DFT results

| crystal | symmetry | system | functional | result |
|---|---|---|---|---|
| HfZrO4 | Pc | Ti on Hf's site next to interstitial H, polar orthorhombic phase, Hf and Zr in alternate (001) planes, charge 0, C1 symmetry | r²SCAN | H-O bond distance at the defect site 0.971 angstrom; d(H···O) from the defect H to the closest acceptor it faces 2.094 angstrom; total spin moment m_spin 1 μ_B |
| theta-alumina | - | Ga_Al–Hᵢ pair, charge +1, C1 symmetry | r²SCAN | shortest H–O bond length at the defect (100-site supercell, single k-point) 1.090 angstrom; H···O separation between the defect's hydrogen atom and the nearest acceptor it points towards in the 100-site cell with a single k-point 1.339 angstrom; total spin moment m_spin 0 μ_B |
| alpha-quartz GeO2 | P3121 | interstitial H, charge +1, C1 symmetry | PBEsol at r2SCAN's lattice | H-O bond distance at the defect site 1.023 angstrom; d(H···O) from the defect H to the closest acceptor it faces 1.812 angstrom |